With DFT (r2SCAN), we obtain for an O atom (bonded to 1 Ga and 3 Zn; 3.05 Å from the defect) at an O vacancy holding one H (charge -1; as H on metal; the missing O was bonded to 2 In and 2 Zn; nearest metals Zn at 1.9 Å, In at 2.0 Å, In at 2.5 Å, Zn at 2.8 Å and In at 3.5 Å) in amorphous InGaZnO4 (cooled at 270 K/ps) (remark: such values missed their lab check; a learned potential made the glass; metals trap two of the electrons, and in HSE06 such forms are almost never as stable as charge +1; includes a lasting rearrangement of the glass) an electric quadrupole coupling constant C_Q of the O-17 nucleus of 2.25 MHz and an electric field gradient asymmetry parameter of 0.23.